Simulation summary

HSE06 at r2SCAN's lattice run on β-silicon nitride, Hf-on-Si substitution complexed with a Mg-on-Si substitution, charge 0, C1 symmetry finished: mean distance from Mg to 3 N neighbours (for the defect's Mg) = 1.919 Å